Computed values

We ran r2SCAN on HSE06 geometries on the V_{Ga}-S_{N} associate in gallium nitride (GaN) (charge +1, spin 3/2, about C3v symmetry, nucleus: Ga with 3 N at 1.92 to 1.93 Å and 1 S at 2.29 Å, 3.32 Å from the atom with the most spin, mean of 3 alike) (remark: the ground state is unsure; the isotropic part lacks core polarization; in a test radical the isotropic part was over 25% off the all-electron value) and found that its Fermi contact term for ⁶⁹Ga is -0.86 MHz and its b(⁶⁹Ga) (axial hf term, A∥ = a + 2b) is 1.03 MHz.